Formula	Symmetry	Theory	Calculated direct gap E$_{g}$^dir [eV]	Calculated SOC-corrected band gap [eV]
KNb13O33	C2/m	HSE	3.66	3.22